Calculated properties

r²SCAN+DMFT at 600 K with no U on the anions predicts that NiIrO4 [Cmmm] has a DMFT optical conductivity integrated up to 0.5 eV, normalized to the band-structure value of 57 %, a daylight transmittance of a 10 nm film of the metal from dynamical mean-field theory of 39 %, an α_sol (flat surface, DMFT) of 56 %, an optical absorption coefficient α at λ = 5000 nm (DMFT) of 18.4 per μm, a 5000 nm optical reflectivity within DMFT of 75 % and an Eg from paramagnetic DMFT optics of 0.0 eV.

r²SCAN+DMFT at 600 K with no U on the anions gives LiNi12O13 [C2/m, #12] a DMFT optical conductivity integrated up to 0.5 eV, normalized to the band-structure value of 7 %, a daylight transmittance of a 10 nm film of the metal from dynamical mean-field theory of 88 %, an α_sol (flat surface, DMFT) of 86 %, an optical absorption coefficient α at λ = 5000 nm (DMFT) of 12.8 per μm, a 5000 nm optical reflectivity within DMFT of 72 % and an Eg from paramagnetic DMFT optics of 0.0 eV.